First-principles data

- Ca4AgAu2Bi (R-3m, rhombohedral): LDA (remark: doubtful: it includes the strain energy of another functional's geometry) E_f -0.70 eV atom⁻¹